Crystal  Symmetry  Theory  Volume per atom [Å³ per atom]
monoclinic AlGa₃S₃Se  Cm  rev-vdW-DF2  23